- methylated a-SiO2 slab modeling SiOCH, bearing 2.8 Si-CH3 groups and 1.4 OH groups per nm², reaction [C4H12NSi]* + RuCpEt(CO)2 → [C4H12NSi]Ru(C5H5)Et(CO)* + CO (RuCpEt(CO)2 = dicarbonyl(cyclopentadienyl)(ethyl)ruthenium) at a full inhibitor layer of bis(dimethylamino)dimethylsilane (bound by SiMe2(NMe2)2 + H* → SiC4H12N* + C2H7N; 0.7 per nm²), cell footprint 1.45 nm²: optB88-vdW//r2SCAN+rVV10 (remark: not checked against measurements; from a constrained structure, not a true saddle; one patch of a glass that a learned potential made; the slab may have a lower form) transition-state energy referenced to the reactants at infinite separation 1.66 eV, activation energy from the adsorbed state 2.54 eV